Computed values

Cs2TeO3 (P-3m1) was studied in AFQMC on cohesion (against r2SCAN), where its AFQMC correction to E_coh equals 0.01 eV atom⁻¹.

Within AFQMC on cohesion (against r2SCAN), CuAuS (Cmcm) is found to have an AFQMC correction to E_coh of -0.09 eV atom⁻¹.

Within AFQMC on cohesion (against r2SCAN), CdO (cadmium oxide) (Fm3̄m) is found to have an AFQMC correction to E_coh of 0.01 eV atom⁻¹.

MgZrB₂O₆ (R3̄) was studied in AFQMC on cohesion (against r2SCAN), where its AFQMC correction to E_coh equals 0.00 eV atom⁻¹.

Within AFQMC on cohesion (against r2SCAN), Ruddlesden-Popper Sr2TiO4 (I4/mmm) is found to have an AFQMC correction to E_coh of -0.16 eV atom⁻¹.

Within AFQMC on cohesion (against r2SCAN+rVV10), AgSbTeSe (P3m1) is found to have an AFQMC correction to E_coh of -0.12 eV atom⁻¹.

Within AFQMC on cohesion (against r2SCAN+rVV10), zinc-blende InP (F-43m) is found to have an AFQMC correction to E_coh of -0.07 eV atom⁻¹.

Within AFQMC on cohesion (against r2SCAN), Be₃WN₄ (beryllium tungsten nitride) (I4̄2m) is found to have an AFQMC correction to E_coh of 0.01 eV atom⁻¹.

Within AFQMC on cohesion (against r2SCAN), PIO₄ (I4̄) is found to have an AFQMC correction to E_coh of -0.02 eV atom⁻¹.

BeCN₂ (Pnma) was studied in AFQMC on cohesion (against r2SCAN), where its AFQMC correction to E_coh equals -0.09 eV atom⁻¹.

MgB₂O₄ (C2/c) was studied in AFQMC on cohesion (against r2SCAN), where its AFQMC correction to E_coh equals -0.05 eV atom⁻¹.

Within AFQMC on cohesion (against r2SCAN), Al₂MoO₆ (aluminum molybdenum oxide) (P3̄1m) is found to have an AFQMC correction to E_coh of -0.06 eV atom⁻¹.

BaCuTeF (P4/nmm) was studied in AFQMC on cohesion (against r2SCAN), where its AFQMC correction to E_coh equals -0.10 eV atom⁻¹.

LiSi₂N₃ (Cmc2₁) was studied in AFQMC on cohesion (against r2SCAN), where its AFQMC correction to E_coh equals 0.08 eV atom⁻¹.

Within AFQMC on cohesion (against r2SCAN), Li4Ca2MgSi2N6 (C2/m) is found to have an AFQMC correction to E_coh of 0.00 eV atom⁻¹.

Within AFQMC on cohesion (against r2SCAN), wurtzite BeS is found to have an AFQMC correction to E_coh of -0.01 eV atom⁻¹.